Computed values

Task: estimate the GGA-PBEsol result for a neutral Cl vacancy in LiAgCl2 (P-4m2) (32-atom cell) (remark: doubtful).
Answer: calculated widest band gap in the vicinity of the Fermi level 1.331 eV

Q: What does vdW-DF give for the (100) surface of VTaC2 (C2/m) (6.5 Å slab)?
A: The workfunction is 3.62 eV.

Q: What does r2SCAN meta-GGA give for a neutral silicon-site vacancy in Y3AuAl3Si2 (P31m) (pure-element reservoirs, 27-atom supercell)?
A: The E_f is 1.91 eV.

Task: estimate the HISS result for a neutral sulfur-site vacancy (site 8 of 9) in a sheet of W2Mo3S9Se (30 atoms per supercell).
Answer: calculated widest band gap in the vicinity of the Fermi level 1.550 eV and calculated gap between the highest occupied and lowest unoccupied levels 1.550 eV